Relaxed structures from a DFT study of RhCl(CO)2 adsorbed on Al/Rh-terminated RhAl(110) precovered with 15.8 Al per nm²

They can include metastable forms and reference structures, such as a clean host or a free molecule. Learned potentials proposed many of the starting structures, and made any amorphous part.

A slab (Al48C2ClO2Rh33), relaxed in rev-vdW-DF2 with the first 32 atoms held:
86
Lattice="10.3569 0 0 -3.4523 9.7646 0 0 0 25" pbc="T T F"
Rh 0.863 1.221 6
Al 3.452 1.221 6
Rh 6.042 1.221 6
Al 8.631 1.221 6
Al 0 3.662 6
Rh 2.589 3.662 6
Al 5.178 3.662 6
Rh 7.768 3.662 6
Rh -0.863 6.103 6
Al 1.726 6.103 6
Rh 4.315 6.103 6
Al 6.905 6.103 6
Al -1.726 8.544 6
Rh 0.863 8.544 6
Al 3.452 8.544 6
Rh 6.042 8.544 6
Al 0 0 8.114
Rh 2.589 0 8.114
Al 5.178 0 8.114
Rh 7.768 0 8.114
Rh -0.863 2.441 8.114
Al 1.726 2.441 8.114
Rh 4.315 2.441 8.114
Al 6.905 2.441 8.114
Al -1.726 4.882 8.114
Rh 0.863 4.882 8.114
Al 3.452 4.882 8.114
Rh 6.042 4.882 8.114
Rh -2.589 7.324 8.114
Al 0 7.324 8.114
Rh 2.589 7.324 8.114
Al 5.179 7.324 8.114
Rh 0.856 1.22 10.207
Al 3.446 1.232 10.236
Rh 6.038 1.219 10.224
Rh 7.775 3.647 10.224
Al 0.001 3.661 10.241
Rh 2.593 3.674 10.21
Al 5.183 3.668 10.247
Rh -0.844 6.1 10.198
Rh 4.31 6.111 10.236
Al 6.901 6.093 10.218
Rh 0.866 8.544 10.22
Al -1.731 8.551 10.212
Rh 6.01 8.555 10.204
Al 8.616 1.215 10.266
Al 1.725 6.119 10.269
Al 3.434 8.551 10.275
Al 5.123 0.027 12.309
Al 1.734 2.446 12.301
Al 6.864 2.419 12.337
Al -1.694 4.922 12.287
Al 3.429 4.931 12.3
Rh -2.589 7.327 12.28
Al -0.041 7.356 12.338
Al 5.14 7.355 12.289
Al 6.858 9.747 12.302
Rh 2.552 0.022 12.383
Rh -0.817 2.406 12.414
Rh 4.292 2.473 12.403
Rh 0.893 4.853 12.412
Rh 6.108 4.863 12.432
Rh 2.55 7.353 12.53
Rh 4.281 9.762 12.498
Al 6.524 6.503 14.433
Al -1.948 8.571 14.414
Al 3.516 1.108 14.502
Al 8.339 1.562 14.535
Al -0.347 3.883 14.51
Al 4.762 4.021 14.488
Al 1.161 6.259 14.564
Al 7.356 4.068 14.686
Al 2.743 9.001 14.743
Al 0.631 1.368 14.84
Al 3.815 6.563 14.821
Al 5.463 8.842 14.85
Al 2.206 3.779 14.927
Al -1.51 6.102 15.573
Al 6.012 2.11 15.718
Al 0.035 8.121 16.141
Rh 4.772 0.299 16.603
C 3.46 1.242 17.621
Cl -0.992 6.632 17.761
C 2.571 9.256 17.814
O 2.656 1.814 18.222
O 3.321 8.763 18.54

A slab (Al48C2ClO2Rh33), relaxed in rev-vdW-DF2 with the first 32 atoms held:
86
Lattice="10.3569 0 0 -3.4523 9.7646 0 0 0 25" pbc="T T F"
Rh 0.863 1.221 6
Al 3.452 1.221 6
Rh 6.042 1.221 6
Al 8.631 1.221 6
Al 0 3.662 6
Rh 2.589 3.662 6
Al 5.178 3.662 6
Rh 7.768 3.662 6
Rh -0.863 6.103 6
Al 1.726 6.103 6
Rh 4.315 6.103 6
Al 6.905 6.103 6
Al -1.726 8.544 6
Rh 0.863 8.544 6
Al 3.452 8.544 6
Rh 6.042 8.544 6
Al 0 0 8.114
Rh 2.589 0 8.114
Al 5.178 0 8.114
Rh 7.768 0 8.114
Rh -0.863 2.441 8.114
Al 1.726 2.441 8.114
Rh 4.315 2.441 8.114
Al 6.905 2.441 8.114
Al -1.726 4.882 8.114
Rh 0.863 4.882 8.114
Al 3.452 4.882 8.114
Rh 6.042 4.882 8.114
Rh -2.589 7.324 8.114
Al 0 7.324 8.114
Rh 2.589 7.324 8.114
Al 5.179 7.324 8.114
Rh 0.865 1.218 10.199
Al 3.459 1.23 10.239
Rh 6.04 1.219 10.221
Al 8.631 1.198 10.224
Al 0.007 3.668 10.227
Rh 2.59 3.66 10.238
Rh 7.756 3.661 10.187
Rh -0.86 6.102 10.209
Rh 4.301 6.109 10.228
Al 6.904 6.098 10.249
Al -1.729 8.544 10.239
Rh 0.88 8.545 10.205
Rh 6.05 8.539 10.218
Al 5.175 3.664 10.265
Al 1.728 6.105 10.265
Al 3.462 8.54 10.268
Rh 2.574 0.024 12.331
Rh -0.854 2.43 12.292
Al 1.705 2.415 12.344
Al 6.907 2.458 12.281
Al 8.613 4.844 12.287
Al 3.468 4.878 12.308
Al 5.221 7.304 12.298
Al 0.013 7.363 12.279
Al 1.785 9.75 12.311
Rh 7.823 0.002 12.416
Rh 0.815 4.899 12.435
Rh 6.051 4.877 12.39
Rh -2.55 7.3 12.394
Al -3.439 9.758 12.408
Rh 4.298 2.419 12.465
Rh 2.569 7.338 12.489
Al 3.792 0.769 14.496
Al 8.205 1.617 14.486
Al 0.034 3.417 14.461
Al 4.011 8.226 14.549
Al -1.568 8.654 14.476
Al 2.077 5.689 14.589
Al 5.681 2.642 14.724
Al 3.094 3.3 14.723
Al -0.716 6.096 14.661
Al 6.722 7.036 14.733
Al 7.506 4.461 14.817
Al 4.87 5.27 14.771
Al 1.264 8.07 14.823
Al 6.311 9.465 15.533
Al 1.637 1.341 15.849
Al 6.166 0.292 15.987
Rh -0.571 1.988 16.538
C -0.428 3.716 17.357
O -0.309 4.708 17.939
Cl 5.794 0.42 18.088
C 9.385 0.921 18.083
O 9.215 0.342 19.065

A slab (Al48C2ClO2Rh33), relaxed in rev-vdW-DF2 with the first 32 atoms held:
86
Lattice="10.3569 0 0 -3.4523 9.7646 0 0 0 25" pbc="T T F"
Rh 0.863 1.221 6
Al 3.452 1.221 6
Rh 6.042 1.221 6
Al 8.631 1.221 6
Al 0 3.662 6
Rh 2.589 3.662 6
Al 5.178 3.662 6
Rh 7.768 3.662 6
Rh -0.863 6.103 6
Al 1.726 6.103 6
Rh 4.315 6.103 6
Al 6.905 6.103 6
Al -1.726 8.544 6
Rh 0.863 8.544 6
Al 3.452 8.544 6
Rh 6.042 8.544 6
Al 0 0 8.114
Rh 2.589 0 8.114
Al 5.178 0 8.114
Rh 7.768 0 8.114
Rh -0.863 2.441 8.114
Al 1.726 2.441 8.114
Rh 4.315 2.441 8.114
Al 6.905 2.441 8.114
Al -1.726 4.882 8.114
Rh 0.863 4.882 8.114
Al 3.452 4.882 8.114
Rh 6.042 4.882 8.114
Rh -2.589 7.324 8.114
Al 0 7.324 8.114
Rh 2.589 7.324 8.114
Al 5.179 7.324 8.114
Rh 0.864 1.205 10.225
Rh 6.036 1.226 10.228
Al -0.008 3.634 10.223
Rh 2.603 3.652 10.186
Rh 7.762 3.661 10.228
Rh -0.874 6.109 10.2
Al 1.743 6.119 10.207
Rh 4.332 6.106 10.214
Rh 6.048 8.54 10.22
Rh 0.854 8.554 10.221
Al 3.458 8.551 10.241
Al 3.453 1.219 10.258
Al 8.633 1.216 10.256
Al 5.183 3.66 10.26
Al 6.917 6.097 10.263
Al -1.72 8.533 10.267
Al 6.935 2.429 12.317
Al 1.738 2.468 12.289
Al -1.667 4.834 12.301
Rh 0.865 4.894 12.257
Al 3.457 4.867 12.276
Al 0.048 7.296 12.318
Al 5.236 7.31 12.3
Al -3.43 9.702 12.317
Al 1.736 9.743 12.319
Rh 7.753 0.002 12.412
Rh 9.501 2.396 12.446
Rh 4.29 2.457 12.433
Rh 2.606 7.341 12.38
Rh 2.557 0.019 12.456
Rh 6.026 4.896 12.456
Rh -2.552 7.287 12.484
Al 0.313 3.719 14.43
Al 1.937 5.853 14.379
Al 3.947 8.158 14.504
Al 9.138 0.686 14.603
Al 3.907 0.907 14.576
Al 5.641 3.291 14.578
Al 7.547 5.553 14.605
Al -1.151 8.221 14.567
Al 1.34 1.14 14.749
Al 6.561 0.822 14.8
Al 4.697 5.665 14.753
Al 3.018 3.385 14.864
Al 8.235 3.028 14.992
Al 6.534 8.006 14.983
Al 1.479 8.29 15.152
Al -0.037 5.802 16.29
Rh -2.18 7.028 16.534
C 7.446 5.699 17.708
C -1.619 8.46 17.683
Cl 0.972 5.318 18.132
O -1.257 9.33 18.349
O 7.007 4.872 18.381

A slab (Al48C2ClO2Rh33), relaxed in rev-vdW-DF2 with the first 32 atoms held:
86
Lattice="10.3569 0 0 -3.4523 9.7646 0 0 0 25" pbc="T T F"
Rh 0.863 1.221 6
Al 3.452 1.221 6
Rh 6.042 1.221 6
Al 8.631 1.221 6
Al 0 3.662 6
Rh 2.589 3.662 6
Al 5.178 3.662 6
Rh 7.768 3.662 6
Rh -0.863 6.103 6
Al 1.726 6.103 6
Rh 4.315 6.103 6
Al 6.905 6.103 6
Al -1.726 8.544 6
Rh 0.863 8.544 6
Al 3.452 8.544 6
Rh 6.042 8.544 6
Al 0 0 8.114
Rh 2.589 0 8.114
Al 5.178 0 8.114
Rh 7.768 0 8.114
Rh -0.863 2.441 8.114
Al 1.726 2.441 8.114
Rh 4.315 2.441 8.114
Al 6.905 2.441 8.114
Al -1.726 4.882 8.114
Rh 0.863 4.882 8.114
Al 3.452 4.882 8.114
Rh 6.042 4.882 8.114
Rh -2.589 7.324 8.114
Al 0 7.324 8.114
Rh 2.589 7.324 8.114
Al 5.179 7.324 8.114
Rh 0.849 1.229 10.185
Al 3.466 1.239 10.203
Rh 6.057 1.216 10.225
Rh 2.595 3.676 10.217
Al 5.186 3.674 10.247
Rh 7.771 3.661 10.237
Rh -0.863 6.093 10.233
Al 1.711 6.102 10.241
Rh 4.312 6.106 10.221
Al -1.75 8.524 10.226
Rh 0.862 8.542 10.184
Rh 6.03 8.536 10.228
Al 3.444 8.553 10.247
Al 8.632 1.219 10.259
Al 0.001 3.663 10.261
Al 6.898 6.104 10.265
Al 0.033 0.016 12.289
Rh 2.615 0.006 12.251
Al 5.153 0.021 12.343
Al 1.718 2.43 12.27
Al 6.891 2.438 12.324
Al 3.435 4.946 12.328
Al 8.617 4.898 12.319
Al 5.111 7.315 12.336
Al -0.058 7.36 12.304
Rh -0.836 2.417 12.441
Rh 4.338 2.456 12.373
Rh 2.528 7.354 12.373
Rh 0.904 4.86 12.466
Rh 6.047 4.87 12.453
Rh 7.726 7.312 12.457
Rh 4.346 9.734 12.461
Al 3.181 1.325 14.368
Al -1.718 8.863 14.428
Al 4.708 3.897 14.501
Al 1.215 6.491 14.534
Al 3.143 8.64 14.506
Al 8.232 1.497 14.58
Al -0.469 3.964 14.581
Al 6.164 6.339 14.669
Al 2.085 3.814 14.751
Al 5.919 8.93 14.772
Al 0.494 1.523 14.883
Al 7.269 3.996 14.861
Al -1.572 6.334 14.887
Al 5.663 1.538 15.102
Al 3.76 6.003 15.802
Al 0.307 9.252 16.292
Rh 2.158 7.607 16.587
C 0.98 6.591 17.714
C 3.264 8.723 17.691
Cl 2.931 0.314 18.105
O 3.935 9.406 18.334
O 0.254 5.96 18.35

A slab (Al48C2ClO2Rh33), relaxed in rev-vdW-DF2 with the first 32 atoms held:
86
Lattice="10.3569 0 0 -3.4523 9.7646 0 0 0 25" pbc="T T F"
Rh 0.863 1.221 6
Al 3.452 1.221 6
Rh 6.042 1.221 6
Al 8.631 1.221 6
Al 0 3.662 6
Rh 2.589 3.662 6
Al 5.178 3.662 6
Rh 7.768 3.662 6
Rh -0.863 6.103 6
Al 1.726 6.103 6
Rh 4.315 6.103 6
Al 6.905 6.103 6
Al -1.726 8.544 6
Rh 0.863 8.544 6
Al 3.452 8.544 6
Rh 6.042 8.544 6
Al 0 0 8.114
Rh 2.589 0 8.114
Al 5.178 0 8.114
Rh 7.768 0 8.114
Rh -0.863 2.441 8.114
Al 1.726 2.441 8.114
Rh 4.315 2.441 8.114
Al 6.905 2.441 8.114
Al -1.726 4.882 8.114
Rh 0.863 4.882 8.114
Al 3.452 4.882 8.114
Rh 6.042 4.882 8.114
Rh -2.589 7.324 8.114
Al 0 7.324 8.114
Rh 2.589 7.324 8.114
Al 5.179 7.324 8.114
Rh 0.868 1.209 10.197
Al 3.444 1.224 10.209
Rh 6.069 1.22 10.21
Al 8.629 1.216 10.243
Al 0.007 3.669 10.201
Rh 2.593 3.671 10.196
Rh 7.747 3.675 10.231
Rh -0.889 6.097 10.195
Al 1.746 6.12 10.243
Rh 6.025 8.537 10.24
Rh 0.863 8.55 10.182
Al 5.187 3.68 10.262
Rh 4.334 6.104 10.268
Al 6.9 6.097 10.306
Al -1.747 8.526 10.252
Al 3.456 8.539 10.27
Al 5.164 0.01 12.237
Al -0.01 7.321 12.205
Al 10.352 0.001 12.285
Rh 4.287 2.422 12.305
Rh -0.828 2.472 12.304
Al 1.714 2.458 12.344
Al 3.409 4.842 12.345
Rh 0.847 4.909 12.317
Al 8.609 4.874 12.34
Al 6.924 2.442 12.352
Rh 2.536 7.344 12.442
Al 5.217 7.324 12.352
Rh -0.849 9.758 12.368
Rh 7.727 0.019 12.531
Rh -2.547 7.322 12.482
Rh 6.003 4.838 12.63
Al 3.337 1.336 14.437
Al 9.097 1.337 14.399
Al -0.038 3.809 14.48
Al 1.793 5.996 14.48
Al -1.985 9.071 14.527
Al 5.227 3.208 14.58
Al 0.796 8.532 14.593
Al 6.146 0.71 14.673
Al 4.671 5.829 14.713
Al -0.957 6.439 14.68
Al 4.697 8.52 14.769
Al 7.397 4.821 14.883
Al 2.791 3.828 15.573
Al 6.855 7.231 15.706
Al 1.093 1.798 16.007
O 3.634 9.517 15.96
C 8.124 0.812 16.176
Rh 6.583 9.601 16.248
Al 7.462 2.652 16.292
Cl 2.188 3.096 17.72
C 6.811 9.309 18.115
O 6.939 9.176 19.257

A slab (Al48C2ClO2Rh33), relaxed in rev-vdW-DF2 with the first 32 atoms held:
86
Lattice="10.3569 0 0 -3.4523 9.7646 0 0 0 25" pbc="T T F"
Rh 0.863 1.221 6
Al 3.452 1.221 6
Rh 6.042 1.221 6
Al 8.631 1.221 6
Al 0 3.662 6
Rh 2.589 3.662 6
Al 5.178 3.662 6
Rh 7.768 3.662 6
Rh -0.863 6.103 6
Al 1.726 6.103 6
Rh 4.315 6.103 6
Al 6.905 6.103 6
Al -1.726 8.544 6
Rh 0.863 8.544 6
Al 3.452 8.544 6
Rh 6.042 8.544 6
Al 0 0 8.114
Rh 2.589 0 8.114
Al 5.178 0 8.114
Rh 7.768 0 8.114
Rh -0.863 2.441 8.114
Al 1.726 2.441 8.114
Rh 4.315 2.441 8.114
Al 6.905 2.441 8.114
Al -1.726 4.882 8.114
Rh 0.863 4.882 8.114
Al 3.452 4.882 8.114
Rh 6.042 4.882 8.114
Rh -2.589 7.324 8.114
Al 0 7.324 8.114
Rh 2.589 7.324 8.114
Al 5.179 7.324 8.114
Rh 0.844 1.23 10.218
Al 3.452 1.225 10.21
Rh 6.065 1.22 10.208
Al -0.014 3.653 10.242
Rh 2.6 3.662 10.188
Rh 7.764 3.665 10.247
Rh -0.888 6.102 10.204
Al 1.727 6.105 10.203
Rh 4.328 6.087 10.217
Al -1.736 8.538 10.236
Rh 0.858 8.549 10.178
Rh 6.046 8.542 10.227
Al 3.46 8.552 10.242
Al 8.633 1.22 10.29
Al 5.195 3.68 10.273
Al 6.899 6.088 10.294
Rh 2.599 0.008 12.318
Al 10.341 0.018 12.327
Rh 4.312 2.416 12.318
Al 6.923 2.414 12.326
Al 1.746 2.489 12.326
Rh 0.867 4.91 12.276
Al -0.005 7.334 12.302
Rh 2.545 7.329 12.306
Al 5.165 7.289 12.272
Al 1.718 9.749 12.296
Al 3.437 4.843 12.377
Al 8.592 4.896 12.376
Rh -2.559 7.321 12.439
Rh -0.826 2.474 12.49
Rh 4.298 9.725 12.46
Rh 5.985 4.849 12.591
Al 3.389 1.248 14.428
Al 1.845 5.947 14.424
Al -0.063 4.163 14.533
Al 3.66 7.91 14.547
Al -1.905 9.015 14.543
Al 5.399 3.035 14.568
Al 6.528 7.145 14.664
Al 6.361 0.588 14.814
Al 8.257 2.464 14.812
Al 0.586 1.705 14.867
Al -1.215 6.528 14.865
Al 0.856 8.465 14.866
Al 5.579 9.672 14.919
Al 4.474 5.485 15.014
Al 2.542 3.559 15.682
Al 7.195 4.763 15.672
Rh 5.203 4.076 16.945
C 5.982 2.514 17.789
Cl 2.542 3.454 17.862
C 5.214 5.709 17.951
O 6.495 1.589 18.25
O 5.286 6.717 18.51

A slab (Al48Rh32), relaxed in rev-vdW-DF2 with the first 32 atoms held:
80
Lattice="10.3569 0 0 -3.4523 9.7646 0 0 0 25" pbc="T T F"
Rh 0.863 1.221 6
Al 3.452 1.221 6
Rh 6.042 1.221 6
Al 8.631 1.221 6
Al 0 3.662 6
Rh 2.589 3.662 6
Al 5.178 3.662 6
Rh 7.768 3.662 6
Rh -0.863 6.103 6
Al 1.726 6.103 6
Rh 4.315 6.103 6
Al 6.905 6.103 6
Al -1.726 8.544 6
Rh 0.863 8.544 6
Al 3.452 8.544 6
Rh 6.042 8.544 6
Al 0 0 8.114
Rh 2.589 0 8.114
Al 5.178 0 8.114
Rh 7.768 0 8.114
Rh -0.863 2.441 8.114
Al 1.726 2.441 8.114
Rh 4.315 2.441 8.114
Al 6.905 2.441 8.114
Al -1.726 4.882 8.114
Rh 0.863 4.882 8.114
Al 3.452 4.882 8.114
Rh 6.042 4.882 8.114
Rh -2.589 7.324 8.114
Al 0 7.324 8.114
Rh 2.589 7.324 8.114
Al 5.179 7.324 8.114
Rh 0.851 1.223 10.223
Al 3.444 1.21 10.222
Rh 6.056 1.216 10.2
Rh 2.581 3.664 10.191
Al 5.191 3.674 10.233
Rh 7.773 3.663 10.23
Rh -0.875 6.106 10.223
Al 1.718 6.093 10.222
Rh 4.33 6.098 10.2
Rh 0.855 8.546 10.191
Rh 6.047 8.545 10.23
Al 3.465 8.556 10.233
Al 8.633 1.223 10.281
Al -0.008 3.66 10.265
Al 6.907 6.105 10.281
Al -1.734 8.542 10.265
Al 10.346 0.016 12.334
Rh 4.313 2.437 12.284
Al 6.909 2.416 12.316
Al 1.727 2.461 12.307
Al 3.45 4.875 12.306
Al 8.62 4.898 12.334
Al 0.001 7.344 12.307
Rh 2.587 7.32 12.284
Al 5.182 7.298 12.316
Al 1.724 9.758 12.306
Rh 2.605 0.006 12.39
Rh 0.879 4.888 12.389
Rh 6.025 4.867 12.445
Rh 4.299 9.749 12.445
Rh -0.862 2.456 12.462
Rh -2.588 7.338 12.462
Al 3.349 1.459 14.458
Al 5.315 3.236 14.508
Al 1.623 6.341 14.458
Al 3.589 8.119 14.508
Al -0.279 4.492 14.731
Al -2.005 9.375 14.731
Al 6.245 0.789 14.822
Al 0.481 2.034 14.819
Al 2.434 3.9 14.825
Al 4.518 5.672 14.823
Al -1.246 6.917 14.818
Al 0.708 8.782 14.824
Al 8.939 0.164 14.863
Al 8.182 2.63 14.852
Al 7.213 5.046 14.863
Al 6.456 7.512 14.852
